Computed values

compound; symmetry; method; calculated bandgap energy [eV]
AuSi₄; Ccce; DFT (PBEsol); 0.00